Computed values

Zr2AlN (space group P63/mmc) / GGA-PBE / DOS near E_F (about ±0.2 eV): 0.380 states/eV per atom
(11-20) NiFe surface (space group R-3m), slab thickness = 3.7 Å / GGA-PBEsol / average nearest-neighbor distance: 2.359 angstrom / z_max − z_min of the slab's atomic positions: 2.350 angstrom / minimum nearest-neighbour distance: 2.290 angstrom
Mn2NiAg (space group P4/mmm) / GGA-PBE / lattice constant a: 2.871 angstrom / unit-cell parameter c: 7.034 angstrom / density ρ: 7.916 g/cm^3 / average nearest-neighbor distance: 2.614 angstrom / minimum nearest-neighbour distance: 2.536 angstrom
NiRu (space group P4/mmm), (110) surface, 10.9 Å film / GGA-PBEsol / average nearest-neighbor distance: 2.504 angstrom / z_max − z_min of the slab's atomic positions: 8.948 angstrom / minimum nearest-neighbour distance: 2.469 angstrom
(010) Fe2CoNi surface (space group Cm), slab thickness = 7.5 Å / SevenNet-0 (machine-learned potential) / surface energy: 2.37 J m⁻²
(0001) Cu3Sn surface (space group P6_3/mmc), slab thickness = 6.3 Å / r²SCAN / average nearest-neighbor distance: 2.618 angstrom / z_max − z_min of the slab's atomic positions: 4.680 angstrom / minimum nearest-neighbour distance: 2.574 angstrom
Bi2Sb4Se9, nanosheet / PET-MAD-S 1.6 (machine-learned potential) / ΔH_f: -0.31 eV per atom
(010) BaSnO2 surface (space group P2_1/c), slab thickness = 16.4 Å / GGA-PBEsol / ionization potential: 3.46 eV
(100) ordered CdSe0.5S0.5 surface (space group Pmn2_1), slab thickness = 4.3 Å / GGA-PBE / theoretical minimum vertical band gap: 1.999 eV
(010) ordered PbS0.5Te0.5 surface (space group C2/m), slab thickness = 4.4 Å / GGA-PBE / theoretical minimum vertical band gap: 1.619 eV
3R-molybdenum(IV) sulfide, nanosheet, 3-layer stack / PBE+D3(BJ) / average nearest-neighbor distance: 2.400 angstrom / thickness d from the bottommost to the topmost atom: 15.17 angstrom / average interlayer spacing: 6.016 angstrom
CuInPI (space group R3m), (11-20) surface, 10.3 Å film / LDA / average nearest-neighbor distance: 2.350 angstrom / z_max − z_min of the slab's atomic positions: 8.910 angstrom / minimum nearest-neighbour distance: 2.167 angstrom